DFT results

At the HSE06 hybrid DFT level, Cu3Mg (space group Pm-3m) (in the unit cell of Cu3Ag) shows a density of states within about 0.2 eV of the Fermi level of 0.243 states/eV per atom.

According to BEEF-vdW, CoAu5In2Bi2 (space group P3m1) (at 1 GPa) (remark: doubtful) has a density of states within about 0.2 eV of the Fermi level of 0.497 states/eV per atom.

At the r2SCAN meta-GGA level, Pd3Ge (space group P6_3/mmc) shows a density of states within about 0.2 eV of the Fermi level of 0.320 states/eV per atom.

According to r2SCAN meta-GGA, Ti2CoGe2 (space group C2/m) (under 15 GPa) has a density of states within about 0.2 eV of the Fermi level of 0.645 states/eV per atom.